Computed values

Co5Ni3 (I-4m2); vdW-DF2; electronic DOS in a window of about ±0.4 eV centered on the Fermi energy: 1.149 states/eV per atom; near-EF spin polarization: -57.73 %; largest on-site spin moment: 1.608 μB